According to r2SCAN+rVV10, In(101) on Ga2O3(010) (β-gallia structure) has an interface spacing of 2.13 Å.
According to r2SCAN+rVV10, an Al3Sc(111)/SrHfO3(001) stack has an interface spacing of 1.58 Å.
At the r2SCAN+rVV10 level, a Sn(100)/LaAlO3(10−10) stack shows an interface spacing of 2.22 Å.
At the r2SCAN+rVV10 level, a TiN(001)/corundum-structured In2O3(0001) stack shows an interface spacing of 2.14 Å.